Formula, Symmetry, System, Theory, Remark, Result, observed
TaNb2CN2, Imm2, "Hf substituting for Nb (site 2 of 2), under +1.5% of biaxial strain in the (001) plane (on the ordered crystal's own axes), 25% Hf", DFT (PBE), -, density of states within about 0.4 eV of the Fermi energy 0.381 states/eV per atom, -
InAs, Cmc21, "Te substituting for As, under +1.2% of biaxial strain in the (11-20) plane, 12.5% Te", DFT-LDA, -, unit-cell parameter a 4.297 angstrom; lattice parameter b 7.464 angstrom; cell length c 7.085 angstrom; mean dopant–neighbour distance over the 4 closest atoms 2.853 angstrom; change in average atomic volume 2.462 %, -
W2MoS4Se2, -, sheet, HSE06 hybrid DFT, -, theoretical largest eigenvalue gap in the neighborhood of the Fermi level 2.283 eV; theoretical energy of the lowest unoccupied state relative to the highest occupied state 2.283 eV, -
MnCoNi2, Pmmm, "(110) surface plane, 7.9 Å thick layer", DFT-LDA, not the ground state, average distance from each atom to its closest neighbor 2.337 angstrom; slab thickness d between the centres of the outermost atoms 6.071 angstrom; shortest interatomic contact 2.159 angstrom, -
Bi2TeSe, P3m1, "Cl atom occupying a Se lattice site (site 1 of 3), sublattice concentration 1/9", PET-OMat-S (machine-learned potential), doubtful: it includes the strain energy of another functional's geometry, substitution energy -0.62 eV, -
Ni3PdSiGe3, Pm, -, DFT (PBEsol), "doubtful: the k-mesh, or the interpolation on it, may be too coarse", unit-cell parameter a 5.332 angstrom; lattice parameter b 3.468 angstrom, -
Y2OTe2, P-6m2, "(11-20) surface, 4.0 Å film", r2SCAN meta-GGA, -, ionization energy 4.38 eV, -
WMoSi4, -, "(100) surface slab, ~8 Å thick ({001} of the parent tetragonal lattice), outermost Si replaced by Ge", PW91, -, density of states within about 0.2 eV of the Fermi energy 0.570 states/eV per atom, -
antimony(III) telluride (Sb2Te3), Pnma, "nanosheet, 1-layer", HSEsol, -, theoretical bandgap 1.22 eV, "bulk Sb2Te3 (phase not stated): band gap = 0.3 eV (thermal gap, slowly crystallized samples; zero gap also reported)"
SnSSe, I41md, "In atom occupying a Sn lattice site, sublattice concentration 1/8", DFT (PBEsol), -, substitution energy 0.51 eV, -
HfZr2TiO8, Cmm2, -, DFT (PBE), -, unit-cell parameter a 6.819 angstrom; lattice parameter b 6.828 angstrom; cell length c 6.376 angstrom, -
zincblende aluminum arsenide, F-43m, "neutral vacant As site, cell size N_atoms = 54", DFT (PBE), "doubtful: the moment doesn't fit the electron count, so bands are partly filled on this k-mesh", net magnetic moment of the simulation cell (spin only) 0.750 Bohr magnetons; largest local magnetic moment (spin contribution) 0.042 Bohr magnetons, -